Computed values

We ran rev-vdW-DF2 on r²SCAN+rVV10 geometries on the reaction Si-N + HF → Si-F + H-N of one molecule with one Si-N bond in a-Si2N2O (for one 1.75 Å Si–N bond chosen for its low-energy transition state, attacked Si coordinated by 4 N, leaving N by 3 Si, Si–N–Si angles 115° and 154° to that bond) (remark: not checked against measurements; a learned potential made the glass) and found that its energy of the unreacted molecule adjacent to the bond vs. the isolated molecule and guest-free glass is -0.29 eV. When the reaction Si-N + HF → Si-F + H-N of one molecule with one Si-N bond in a-SiBCN containing 8 at.% H (Si28B24N54C8H10 cell) (one site chosen for a low TS energy: bond length 1.8 Å, Si under attack bound to 3 N and 1 C, departing N bound to 3 Si at 100° and 107° from the bond) is calculated with PBE0-D3(BJ) on r²SCAN+rVV10 geometries (remark: not checked against measurements; the glass is a bond-switching model; this glass's gap and easiest reactions may be those of defects), the energy of the unreacted molecule adjacent to the bond vs. the isolated molecule and guest-free glass is -0.82 eV. We ran rev-vdW-DF2 on r²SCAN+rVV10 geometries on the reaction Si-N + H2 → Si-H + H-N of one molecule with one Si-N bond in a-Si3N4 (attack at the Si of one SiN4 unit, 1.75 Å bond taken as typical, leaving N shared by 3 Si at 113° and 123° to this bond) (remark: not checked against measurements; a learned potential made the glass) and found that its energy of the unreacted molecule adjacent to the bond vs. the isolated molecule and guest-free glass is 0.99 eV. When the reaction Si-O + H2O → Si-OH + H-O of one molecule with one Si-O bond in organosilica glass (SiCOH) with equimolar CH3 and Si (model composition Si22C22O33H66) (single typical site: bond length 1.62 Å, Si under attack with 3 O and 1 C neighbors, departing O with 2 Si neighbors and a bond angle of 168°) is calculated with rev-vdW-DF2 on r²SCAN+rVV10 geometries (remark: not checked against measurements; the glass is a bond-switching model), the energy of the unreacted molecule adjacent to the bond vs. the isolated molecule and guest-free glass is -0.11 eV. When the reaction Si-CH3 + HCl → Si-Cl + CH4 of one molecule with one Si-CH3 bond in hydrogenated amorphous silicon carbonitride (SiCN:H) with 39% H (modelled as Si36N22C28H54) (at one 1.86 Å bond picked as typical, with the attacked Si bonded to 2 N and 2 C, and the leaving C to 3 H and 1 Si at angles of 110°, 110° and 113° to the bond) is calculated with r²SCAN on r²SCAN+rVV10 geometries (remark: not checked against measurements; the glass is a bond-switching model), the energy of the unreacted molecule adjacent to the bond vs. the isolated molecule and guest-free glass is 0.05 eV. When the reaction Si-O + HCl → Si-Cl + H-O of one molecule with one Si-O bond in Si27C18O45H54 model of porous organosilicate glass (SiCOH) with two methyls for every three silicon atoms (one bond chosen as representative, 1.61 Å long, coordination 4 O at the attacked Si and 2 Si at the leaving O, angle at that O 149°) is calculated with rev-vdW-DF2 on r²SCAN+rVV10 geometries (remark: not checked against measurements; the glass is a bond-switching model), the energy of the unreacted molecule adjacent to the bond vs. the isolated molecule and guest-free glass is -0.39 eV. When the reaction Si-Si + H2O → Si-OH + H-Si of one molecule with one Si-Si bond in hydrogenated amorphous silicon-carbon alloy (a-SiC:H) with 42 at.% H (model composition Si40C44H60) (attack on Si bonded to 3 C and 1 Si at one representative 2.41 Å bond, displacing Si bonded to 3 C and 1 Si at 100°, 104° and 118° to the breaking bond) is calculated with r²SCAN on r²SCAN+rVV10 geometries (remark: not checked against measurements; the glass is a bond-switching model), the energy of the unreacted molecule adjacent to the bond vs. the isolated molecule and guest-free glass is 0.16 eV. We ran rev-vdW-DF2 on r²SCAN+rVV10 geometries on the reaction Ta-O + NH3 → Ta-NH2 + H-O of one molecule with one Ta-O bond in amorphous Ta2O5 (at one 2.04 Å bond picked for a low transition state, with the attacked Ta bonded to 6 O, and the leaving O to 2 Ta at an angle of 159° to the bond) (remark: not checked against measurements; a learned potential made the glass; other bonds change too; the search is unsure in glasses with a metal; includes a lasting rearrangement of the glass) and found that its energy of the unreacted molecule adjacent to the bond vs. the isolated molecule and guest-free glass is -0.51 eV. We ran r²SCAN+rVV10 on the reaction Ti-O + H2O → Ti-OH + H-O of one molecule with one Ti-O bond in a-TiO2 (for one 1.88 Å Ti–O bond chosen for its low-energy transition state, attacked Ti coordinated by 5 O, leaving O by 3 Ti, Ti–O–Ti angles 101° and 127° to that bond) (remark: not checked against measurements; a learned potential made the glass; other bonds change too; the search is unsure in glasses with a metal) and found that its energy of the unreacted molecule adjacent to the bond vs. the isolated molecule and guest-free glass is -1.04 eV. We ran PBE0-D3(BJ) on r²SCAN+rVV10 geometries on the reaction Hf-O + CH3OH → Hf-OCH3 + H-O of one molecule with one Hf-O bond in a-HfO2 (attack at the Hf of one HfO8 unit, 2.2 Å bond taken as typical, leaving O shared by 3 Hf at 103° and 144° to this bond) (remark: not checked against measurements; a learned potential made the glass; other bonds change too; the search is unsure in glasses with a metal) and found that its energy of the unreacted molecule adjacent to the bond vs. the isolated molecule and guest-free glass is 2.14 eV. We ran r²SCAN on r²SCAN+rVV10 geometries on the reaction P=O + H2O → P(OH)-OH of one molecule with one P=O bond in borophosphosilicate glass (BPSG) with 3 B and 2 P atoms per 14 Si atoms (Si28B6P4O75 cell) (at one typical double bond, 1.45 Å long, between O bonded to 1 P in all and the attacked P, whose O ligands lie at 1.45, 1.56, 1.57 and 1.61 Å) (remark: not checked against measurements; the glass is a bond-switching model) and found that its energy of the unreacted molecule adjacent to the bond vs. the isolated molecule and guest-free glass is -0.50 eV. When the reaction Si-O + HF → Si-F + H-O of one molecule with one Si-O bond in H-free a-SiO_xC_y with 9 at.% C (cell composition Si42C10O64) (scissile bond of 1.7 Å chosen to give a low-energy transition structure, attacked Si center bearing 3 O and 1 C, departing O 2-fold coordinated by Si with a bond angle of 125°) is calculated with rev-vdW-DF2 on r²SCAN+rVV10 geometries (remark: not checked against measurements; the glass is a bond-switching model), the energy of the unreacted molecule adjacent to the bond vs. the isolated molecule and guest-free glass is -0.34 eV. We ran r²SCAN+rVV10 on the reaction Si-O + H2O → Si-OH + H-O of one molecule with one Si-O bond in phosphosilicate glass (PSG) with P:Si = 1:8 (Si32P4O74 model) (for one 1.63 Å Si–O bond chosen for its low-energy transition state, attacked Si coordinated by 4 O, leaving O by 2 Si, Si–O–Si angle 126°) (remark: not checked against measurements; the glass is a bond-switching model) and found that its energy of the unreacted molecule adjacent to the bond vs. the isolated molecule and guest-free glass is -0.41 eV. When the reaction Si-Si + HF → Si-F + H-Si of one molecule with one Si-Si bond in amorphous SiOₓ with x = 1.75 (modelled as Si40O70) (at one 2.37 Å bond picked for a low transition state, with the attacked Si bonded to 3 O and 1 Si, and the leaving Si to 3 O and 1 Si at angles of 107°, 110° and 112° to the bond) is calculated with r²SCAN+rVV10 (remark: not checked against measurements; the glass is a bond-switching model), the energy of the unreacted molecule adjacent to the bond vs. the isolated molecule and guest-free glass is -0.53 eV. When the reaction Al-O + NH3 → Al-NH2 + H-O of one molecule with one Al-O bond in a-HfAl2O5 (attack at the Al of one AlO5 unit, 1.85 Å bond taken as typical, leaving O shared by 3 Al at 100° and 131° to this bond) is calculated with PBE0-D3(BJ) on r²SCAN+rVV10 geometries (remark: not checked against measurements; a learned potential made the glass; other bonds change too; the search is unsure in glasses with a metal), the energy of the unreacted molecule adjacent to the bond vs. the isolated molecule and guest-free glass is 0.68 eV. We ran r²SCAN+rVV10 on the reaction Si-N + NH3 → Si-NH2 + H-N of one molecule with one Si-N bond in a-Si4O5N2 (attack at the Si of one SiN4 unit, 1.71 Å bond taken as typical, leaving N shared by 3 Si at 113° and 129° to this bond) (remark: not checked against measurements; a learned potential made the glass; other bonds change too) and found that its energy of the unreacted molecule adjacent to the bond vs. the isolated molecule and guest-free glass is 0.83 eV. We ran r²SCAN+rVV10 on the reaction Si-H + HF → Si-F + H2 of one molecule with one Si-H bond in amorphous hydrogenated silicon with 10 at.% hydrogen content (simulated as H12Si108) (at one 1.49 Å bond picked for a low transition state, with the attacked Si bonded to H at 1.49, H at 1.49, Si at 2.30 and Si at 2.30 Å, and the leaving H to Si at 1.49 Å, the 2nd of 2 such) (remark: not checked against measurements; a learned potential made the glass; some cells of the glass have a lower form) and found that its energy of the unreacted molecule adjacent to the bond vs. the isolated molecule and guest-free glass is -0.41 eV. When the reaction Si-Si + H2O → Si-OH + H-Si of one molecule with one Si-Si bond in Si-rich a-SiN:H with 13 at.% H (Si52N56H16 model) (attack on Si bonded to 3 N and 1 Si at one representative 2.5 Å bond, displacing Si bonded to 3 N and 1 Si at 81°, 109° and 133° to the breaking bond) is calculated with rev-vdW-DF2 on r²SCAN+rVV10 geometries (remark: not checked against measurements; the glass is a bond-switching model), the energy of the unreacted molecule adjacent to the bond vs. the isolated molecule and guest-free glass is -0.68 eV. When the reaction Si-O + H2O → Si-OH + H-O of one molecule with one Si-O bond in a-Y2Si2O7 (attack on Si with 4 O ligands, at one bond of length 1.57 Å selected for a low TS, leaving O attached to 1 Si and 1 Y at 139° relative to the bond) is calculated with r²SCAN+rVV10 (remark: not checked against measurements; a learned potential made the glass; other bonds change too; the search is unsure in glasses with a metal; includes a lasting rearrangement of the glass), the energy of the unreacted molecule adjacent to the bond vs. the isolated molecule and guest-free glass is -1.13 eV. We ran rev-vdW-DF2 on r²SCAN+rVV10 geometries on the reaction Si-F + HF → Si-F + HF of one molecule with one Si-F bond in Si36F8O68 model of FSG (SiOF) containing 7 atom % F (for one representative 1.58 Å bond, attacked Si with Si–F 1.58 Å and Si–O 1.60, 1.61 and 1.61 Å, leaving F bonded to 1 Si) (remark: not checked against measurements; the glass is a bond-switching model) and found that its energy of the unreacted molecule adjacent to the bond vs. the isolated molecule and guest-free glass is -0.35 eV. We ran r²SCAN on r²SCAN+rVV10 geometries on the reaction B-N + NH3 → B-NH2 + H-N of one molecule with one B-N bond in sp²-bonded a-BN (attack at the B of one BN3 unit, 1.47 Å bond taken as typical, leaving N shared by 3 B at 110° and 122° to this bond) (remark: not checked against measurements; the glass is a bond-switching model; other bonds change too) and found that its energy of the unreacted molecule adjacent to the bond vs. the isolated molecule and guest-free glass is -0.56 eV. We ran PBE0-D3(BJ) on r²SCAN+rVV10 geometries on the reaction Al-O + NH3 → Al-NH2 + H-O of one molecule with one Al-O bond in a-Al2O3 (for one 1.88 Å Al–O bond chosen for its low-energy transition state, attacked Al coordinated by 5 O, leaving O by 3 Al, Al–O–Al angles 94° and 131° to that bond) (remark: not checked against measurements; a learned potential made the glass; other bonds change too; the search is unsure in glasses with a metal) and found that its energy of the unreacted molecule adjacent to the bond vs. the isolated molecule and guest-free glass is -0.92 eV. We ran r²SCAN on r²SCAN+rVV10 geometries on the reaction Si-N + HF → Si-F + H-N of one molecule with one Si-N bond in amorphous silicon nitride with 20 at.% incorporated H (SiN:H, simulated as Si44N62H26) (attack at the Si of one SiN4 unit, 1.76 Å bond taken as typical, leaving N shared by 3 Si at 120° and 122° to this bond) (remark: not checked against measurements; the glass is a bond-switching model) and found that its energy of the unreacted molecule adjacent to the bond vs. the isolated molecule and guest-free glass is -0.22 eV. When the reaction Si-O + H2O → Si-OH + H-O of one molecule with one Si-O bond in CH2-bridged OSG (SiCOH) with CH2 at 25% of the bridging sites (modeled as Si32C16O48H32) (for one 1.63 Å Si–O bond chosen for its low-energy transition state, attacked Si coordinated by 4 O, leaving O by 2 Si, Si–O–Si angle 134°) is calculated with r²SCAN on r²SCAN+rVV10 geometries (remark: not checked against measurements; the glass is a bond-switching model), the energy of the unreacted molecule adjacent to the bond vs. the isolated molecule and guest-free glass is -0.37 eV. When the reaction Si-O + H2O → Si-OH + H-O of one molecule with one Si-O bond in a-SiO_x with x = 1.5 (simulation cell: Si44O66) (one bond chosen as representative, 1.6 Å long, coordination 4 O at the attacked Si and 2 Si at the leaving O, angle at that O 156°) is calculated with r²SCAN+rVV10 (remark: not checked against measurements; the glass is a bond-switching model), the energy of the unreacted molecule adjacent to the bond vs. the isolated molecule and guest-free glass is -0.01 eV. When the reaction Ge-S + HF → Ge-F + H-S of one molecule with one Ge-S bond in a-GeS2 (for one 2.35 Å Ge–S bond chosen for its low-energy transition state, attacked Ge coordinated by 2 S, leaving S by 2 Ge, Ge–S–Ge angle 83°) is calculated with PBE0-D3(BJ) on r²SCAN+rVV10 geometries (remark: not checked against measurements; a learned potential made the glass), the energy of the unreacted molecule adjacent to the bond vs. the isolated molecule and guest-free glass is -0.21 eV. When the reaction As-As + H2O → As-OH + H-As of one molecule with one As-As bond in a-As2Se3 (at one 2.57 Å bond picked as typical, with the attacked As bonded to 2 Se and 1 As, and the leaving As to 2 Se and 1 As at angles of 96° and 97° to the bond) is calculated with rev-vdW-DF2 on r²SCAN+rVV10 geometries (remark: not checked against measurements; a learned potential made the glass), the energy of the unreacted molecule adjacent to the bond vs. the isolated molecule and guest-free glass is -0.20 eV. We ran PBE0-D3(BJ) on r²SCAN+rVV10 geometries on the reaction Mg-O + H2O → Mg-OH + H-O of one molecule with one Mg-O bond in a-MgSiO3 (at one 3.04 Å bond picked as typical, with the attacked Mg bonded to 5 O, and the leaving O to 2 Si at angles of 77° and 149° to the bond) (remark: not checked against measurements; a learned potential made the glass; other bonds change too; the search is unsure in glasses with a metal; counted from a lower form of the glass) and found that its energy of the unreacted molecule adjacent to the bond vs. the isolated molecule and guest-free glass is -0.86 eV. When the reaction Si-O + HCl → Si-Cl + H-O of one molecule with one Si-O bond in a-SiO2 (one bond chosen as representative, 1.62 Å long, coordination 4 O at the attacked Si and 2 Si at the leaving O, angle at that O 142°) is calculated with PBE0-D3(BJ) on r²SCAN+rVV10 geometries (remark: not checked against measurements; a learned potential made the glass), the energy of the unreacted molecule adjacent to the bond vs. the isolated molecule and guest-free glass is -0.34 eV. When the reaction Si-CH3 + H2O → Si-OH + CH4 of one molecule with one Si-CH3 bond in organosilicate glass (SiCOH) with one methyl group to three Si (modelled as Si30C10O55H30) (at one 1.83 Å bond picked for a low transition state, with the attacked Si bonded to 3 O and 1 C, and the leaving C to 3 H and 1 Si at angles of 110°, 111° and 112° to the bond) is calculated with rev-vdW-DF2 on r²SCAN+rVV10 geometries (remark: not checked against measurements; the glass is a bond-switching model), the energy of the unreacted molecule adjacent to the bond vs. the isolated molecule and guest-free glass is 0.11 eV. When the reaction Si-N + H2O → Si-OH + H-N of one molecule with one Si-N bond in a-Hf2Si2O5N2 (at one 1.78 Å bond picked for a low transition state and for a low product, with the attacked Si bonded to 3 O and 1 N, and the leaving N to 3 Si at angles of 116° and 120° to the bond) is calculated with r²SCAN on r²SCAN+rVV10 geometries (remark: not checked against measurements; a learned potential made the glass; the search is unsure in glasses with a metal), the energy of the unreacted molecule adjacent to the bond vs. the isolated molecule and guest-free glass is -0.19 eV. We ran r²SCAN+rVV10 on the reaction Si-N + H2O → Si-OH + H-N of one molecule with one Si-N bond in a-SiOCN containing 11 at.% H (Si40O40N18C10H14 cell) (one typical site, d(Si–N) = 1.73 Å, ∠Si–N–Si = 116° and 118° to this bond, attacked Si coordination 2 O + 1 N + 1 C, leaving N coordination 3 Si) (remark: not checked against measurements; the glass is a bond-switching model) and found that its energy of the unreacted molecule adjacent to the bond vs. the isolated molecule and guest-free glass is -0.61 eV.